DFT results

Formula; Space group; Functional; Remark; Excess enthalpy over a mechanical mixture of Cmcm MnVO4 and Cmcm InVO4 [meV/atom]
MnInV2O8; C2/m; MACE-MPA-0 (machine-learned potential); doubtful: the cell and its end members may not have kept one structure; -1.187